When the gas-phase reaction Al(Me-amd)I2 → AlI2 + Me-amd (Me-amd: N,N'-dimethylacetamidinate) is calculated with a collision-limit estimate on ωB97M-V//PBE0-D3(BJ) with Lindemann falloff (remark: not checked against measurements), the log10 of an upper bound on the rate constant in s⁻¹ (300 °C, in 100 Pa of N2) is -25.9.
We ran transition-state theory on optB88-vdW//r²SCAN+rVV10 on Mo(CO)6 adsorbed on a full inhibitor layer of bis(dimethylamino)dimethylsilane (bound by SiMe2(NMe2)2 + H* → SiC4H12N* + C2H7N; 1.8 per nm²), less one molecule per cell, on amorphous Al<sub>2</sub>O<sub>3</sub> with 7.2 OH/nm² (1.11 nm² cell, gas at 10 Pa) (remark: not checked against measurements; one patch of a glass that a learned potential made; the slab has a lower form; with estimated vibrations) and found that its log10 of the equilibrium fractional coverage by the intact molecule, ignoring reactions (250 °C) is -4.4.
In the lab, ZrNi2Al5 (I4/mmm) shows a = 4.023 Å (tetragonal). We ran RPBE on ZrNi<sub>2</sub>Al<sub>5</sub> (space group I4/mmm) and found that its lattice constant a is 4.053 Å and its lattice constant c is 14.7011 Å.
We ran rev-vdW-DF2 on the reaction Al(CH3CH(CH2)CH3)3F* → Al(CH3CH(CH2)CH3)2F* + CH3CH(CH2)CH3* on Al-terminated γ-TiAl(110) (remark: this method missed its lab check) and found that its activation barrier from the adsorbed reactant is 0.73 eV.
When the gas-phase oxidative addition Ru(C2H5)Cp(CO) + NH3 → RuH(C2H5)(NH2)Cp(CO) is calculated with r²SCAN-D4//ωB97X-D3(BJ) (remark: the same calculation in ωB97M-V missed its lab check on activation energies), the activation enthalpy at 298 K (from separated reactants, singlet path) is 76.8 kJ/mol.
When the gas-phase dissociation InH3(NHMe2)⁺ (in loosely held pieces) → InH3⁺ (as loosely held pieces) + HNMe2 is calculated with ωB97M-V//ωB97X-D3(BJ) (remark: not checked against measurements), the dissociation energy at 0 K is 3.03 eV.
We ran r²SCAN + Boltzmann transport with a constant mean free path on LaRuSi (space group P4/nmm) (r2SCAN structure) (remark: not checked against measurements) and found that its transverse orbital magnetoresistance Δρ/ρ (averaged over three axes, with field times mean free path at 100 T nm) is 0.58 %, its transverse orbital magnetoresistance Δρ/ρ (averaged over three axes, with field times mean free path at 1000 T nm) is 24 %, its longitudinal orbital magnetoresistance Δρ/ρ (averaged over three axes, with field times mean free path at 100 T nm) is 0.38 % and its longitudinal orbital magnetoresistance Δρ/ρ (averaged over three axes, with field times mean free path at 1000 T nm) is 12 %.
We ran ωB97M-V//ωB97X-D3(BJ) on the gas-phase dissociation Sn(iPr)(NMe2) → Sn(iPr) + NMe2 (remark: not checked against measurements) and found that its bond dissociation energy at 0 K is 2.69 eV.
We ran RPBE on Ti impurity diffusion in bulk bcc-Mo (remark: the same calculation in r2SCAN missed its lab check) and found that its migration barrier of the pair of substitutional Ti and a vacancy on Mo sites is 1.32 eV.
When an O atom (bonded to 2 In and 1 Ga; to 2 In and 1 Zn without the defect; 2.08 Å from the defect) at an O vacancy (charge +2; the missing O was bonded to 2 In and 1 Ga; nearest metals In at 2.2 Å, Ga at 2.3 Å, Zn at 2.8 Å and In at 3.3 Å) in low-density a-InGaZnO<sub>4</sub> (ρ = 4.75 g/cm³) is calculated with LAK on r²SCAN geometries (remark: such values missed their lab check; a learned potential made the glass; includes a lasting rearrangement of the glass), the quadrupole coupling C_Q of ¹⁷O is 4.78 MHz.
When one Y atom on a free-standing 1H-TaS<sub>2</sub> sheet with an isolated Ta vacancy (where it lands, in a periodic sheet of 47 atoms) is calculated with rev-vdW-DF2, the work function (on the atom's side) is 4.88 eV.
We ran r²SCAN on rescaled PBEsol geometries on a free-standing 0.98 nm diameter [2-1-10] nanowire of Co (space group P63/mmc) (18 atoms per repeat) (remark: not checked against measurements) and found that its excess energy over the bulk crystal (0 K) is 0.705 eV/atom and its excess energy per nominal surface area (0 K) is 2.64 J/m².